Simulation summary

wurtzite gallium(III) nitride, lithium-hydrogen pair (Li_Ga–Hᵢ), charge 0, spin 1/2, about Cs symmetry, nucleus: Ga with 4 N at 1.93 to 1.98 Å and 1 Li at 2.69 Å, 1.98 Å from the atom with the most spin / HSE06 (remark: the isotropic part lacks core polarization) / isotropic hf interaction constant a of ⁶⁹Ga -94.3 MHz / anisotropic part (A∥ − a_iso)/2 of the ⁶⁹Ga hyperfine interaction 2.63 MHz
beta-Ga2O3 (space group C2/m), Li on Ga's site next to N on O's site, charge +1, spin 1, on the Ga site with 4 O at a mean 1.84 Å and the O site with 3 Ga at a mean 1.91 Å, about C1 symmetry, nucleus: Ga with 5 O at 1.92 to 2.04 Å and 1 N at 2.20 Å, 2.2 Å from the atom with the most spin / r2SCAN on HSE06 geometries (remark: the isotropic part lacks core polarization; in a test radical the isotropic part was over 25% off the all-electron value) / isotropic hf interaction constant a of ⁶⁹Ga 43.1 MHz / anisotropic part (A∥ − a_iso)/2 of the ⁶⁹Ga hyperfine interaction 8.01 MHz